First-principles data

hybrid DFT (HSE06) predicts that C7H8BrNO [P-1, no. 2] has a calculated minimum vertical gap between the valence and conduction bands of 4.40 eV and a calculated band gap with SOC of 4.35 eV.
hybrid DFT (HSE06) predicts that Rb2CaP2O6 [R-3m, no. 166] has a calculated minimum vertical gap between the valence and conduction bands of 7.18 eV and a calculated band gap with SOC of 6.39 eV.
hybrid DFT (HSE06) gives LaAsTe [Pnma] a calculated minimum vertical gap between the valence and conduction bands of 0.48 eV, a calculated band gap with SOC of 0.39 eV and a calculated lowest direct energy gap with spin–orbit effects of 0.43 eV.
GW (G0W0@r2SCAN) predicts that B2AsP [I-42d, no. 122] has a calculated minimum vertical gap between the valence and conduction bands of 2.23 eV, a renormalisation factor Z at the valence-band maximum of 0.80, a quasiparticle weight at the conduction band minimum of 0.81, a calculated band gap with SOC of 2.01 eV and a calculated lowest direct energy gap with spin–orbit effects of 2.21 eV.
hybrid DFT (HSE06) gives HoErGeBr2 [P3m1, no. 156] (remark: 4f levels left out) a calculated minimum vertical gap between the valence and conduction bands of 0.92 eV.
GW (G0W0@r2SCAN) predicts that Bi2TeO6 [Cmce, no. 64] has a calculated minimum vertical gap between the valence and conduction bands of 3.21 eV, a renormalisation factor Z at the valence-band maximum of 0.77, a quasiparticle weight at the conduction band minimum of 0.80, a calculated band gap with SOC of 3.20 eV and a calculated lowest direct energy gap with spin–orbit effects of 3.20 eV.
hybrid DFT (HSE06) predicts that (C8H14N2)Cl2 [P-1] has a calculated minimum vertical gap between the valence and conduction bands of 5.14 eV and a calculated band gap with SOC of 4.95 eV.
hybrid DFT (HSE06) gives Rb3WO3F3 [R3, no. 146] a calculated minimum vertical gap between the valence and conduction bands of 6.16 eV, a calculated band gap with SOC of 6.09 eV and a calculated lowest direct energy gap with spin–orbit effects of 6.09 eV.